Computed values

ordered Zr0.5Ti0.5Ni2 in Cmmm, No. 65 by r2SCAN meta-GGA => density 7.838 g/cm3, mean nearest-neighbour distance 2.570 Å, average distance d_avg from Ti to the 10 nearest atoms 2.602 Å, average distance d_avg from Zr to the 10 nearest atoms 2.617 Å
Pt2Rh in I41/amd, No. 141 by PET-MAD-S 1.6 (machine-learned potential) => mean atomic volume 14.8 A^3/atom
Rb2TiBrCl5 in I4mm by DFT (PBEsol) => shear sound speed (polycrystalline) 1.514 km s⁻¹, Debye temperature ΘD from the average sound velocity 166.2 K
UFe2Si2 in I4/mmm, (100) surface, 7.8 Å film by DFT (PBEsol) (remark: doubtful) => density of states within about 0.2 eV of the Fermi energy 1.285 states/eV per atom, spin polarisation near the Fermi level 55.25 %, largest atomic spin magnetic moment 1.615 Bohr magnetons
Y4BiTe3 in I4/mmm, (100) surface, 15.3 Å film by DFT-LDA => computed band gap 0.00 eV
Sc5YN6 in P4/mmm, No. 123, neutral vacancy on the Sc sublattice (V_Sc) (site 2 of 3), 48-atom supercell by DFT (PBEsol) (remark: doubtful) => net spin magnetic moment per cell 0.486 Bohr magnetons, largest atomic spin magnetic moment 0.076 Bohr magnetons
Ir2SrAs2 in I4/mmm, No. 139, Sn substitutional on As (Sn_As), substituted fraction x = 1/10 by r²SCAN+D3(BJ)-ATM => substitutional energy 0.57 eV
CoFeTaTi in F-43m, No. 216 by PBEsol+SOC => computed band gap 0.00 eV
(100)-oriented MgCs2Cl4 surface in I4/mmm, No. 139, 7.6 Å slab by N12-SX => computed band gap 4.94 eV
RuTiSi in Pnma, No. 62, Nb substitutional on Ti (Nb_Ti), substituted fraction x = 1/8 by DFT (PBEsol) => density of states within about 0.4 eV of the Fermi energy 0.606 states/eV per atom
Cd2Hg2Zn4Se5S3 in Pm by DFT (PBEsol) => E_form -0.51 eV/atom
TiP (titanium phosphide) in I41md, No. 109 by HSE06 hybrid DFT => computed band gap 0.00 eV
Al3Ir4Hf in P4/mmm, No. 123 by rev-vdW-DF2 => density of states within about 0.4 eV of the Fermi energy 0.274 states/eV per atom
(110)-oriented InKCs2Cl6 surface in Fm-3m, No. 225, 11.5 Å slab by HSEsol+SOC => CBM depth below vacuum 2.83 eV
HfTiS4, sheet by r2SCAN meta-GGA => ionisation energy 6.44 eV
ordered Cd0.5Zn0.5O in R3m, No. 160, Cl substitutional on O (Cl_O) (next to 3 Cd and 1 Zn), substituted fraction x = 1/16 by DFT-LDA (remark: doubtful: it includes the strain energy of another functional's geometry) => substitutional energy 1.14 eV
ordered BeZnTe0.5Se1.5 in Pm, No. 6 by HSE06 hybrid DFT (remark: doubtful: it includes the strain energy of another functional's geometry) => excess enthalpy over a mechanical mixture of Pmc21 BeZnTe2 and Pmc21 BeZnSe2 34.49 meV per atom
ordered Cd0.25Hg0.5Zn0.25Te in P-4m2, No. 115, neutral Te self-interstitial (Te_i), relative to the pure elements, supercell of 32 atoms by r²SCAN+rVV10 => E_form 1.59 eV
Y6RuIn2 in P31m, Gd substituting for Y (14-fold site), 1 in 18 by HSEsol => density of states within about 0.4 eV of the Fermi energy 0.887 states/eV per atom, spin polarisation near the Fermi level 4.16 %, net spin magnetic moment per cell 9.055 Bohr magnetons, largest atomic spin magnetic moment 7.284 Bohr magnetons
LaPdGaAl2 in Imm2 by HSE06 hybrid DFT (remark: doubtful: it includes the strain energy of another functional's geometry) => E_form -0.83 eV/atom
Sr6SeTe5 in C2/m, No. 12, Cl substitutional on Te (Cl_Te) (site 1 of 3), substituted fraction x = 1/15 by HSE06+SOC (remark: doubtful: the cells may be in different spin or electronic states, so their differences needn't come from the stated change) => computed widest band gap in the vicinity of the Fermi level 2.066 eV
CrW4NbN6 in P-6m2, No. 187, neutral vacancy on the N sublattice (V_N) (next to 6 W), relative to the pure elements, supercell of 48 atoms by OFR2 (remark: not the ground state; doubtful: it includes the strain energy of another functional's geometry) => E_form 0.56 eV
HfZr2PtAuNiAl3 in Imm2 by MGGAC => density of states within about 0.4 eV of the Fermi energy 0.499 states/eV per atom
SnIn2CdAs3P in Cm, No. 8 by r2SCAN meta-GGA (remark: doubtful: the gap is so narrow that the bands may be inverted) => electron effective mass 0.02 m₀